Simulation summary

According to GGA-PBEsol, a (001) slab of rocksalt PbTe (Fm-3m) (film thickness 9.7 Å) has a mean distance to the nearest neighbour of 3.126 Å, a distance between the film's outermost nuclei of 6.358 Å and a shortest distance between two atoms of 3.073 Å.